Computed values

Task: estimate the HSE06 result for substitutional beryllium on the silicon site paired with fluorine at an interstitial site in 4H-SiC (4H polytype, charge 0, spin 1/2, on the hexagonal site of Si, about Cs symmetry, nucleus: C with 4 Si at 1.88 to 1.89 Å, 2.87 Å from the atom with the most spin, mean of 2 alike).
Answer: ¹³C isotropic hyperfine parameter a_iso 12.5 MHz, ¹³C anisotropic hyperfine parameter b (A∥ = a + 2b) 4.11 MHz, local spin population from Voronoi analysis 0.035 electrons, s contribution to the site's PAW-sphere spin magnetisation 0.002 electrons and atomic p spin population ρ_p (PAW sphere) 0.021 electrons

Task: estimate the r2SCAN on HSE06 geometries result for Ge on C's site next to N on C's site in C in Fd-3m (charge 0, spin 1/2, about Cs symmetry, nucleus: C with 3 C at 1.49 Å, with the most spin) (remark: in a test radical the isotropic part was over 25% off the all-electron value).
Answer: ¹³C isotropic hyperfine parameter a_iso 218 MHz and ¹³C anisotropic hyperfine parameter b (A∥ = a + 2b) 70.7 MHz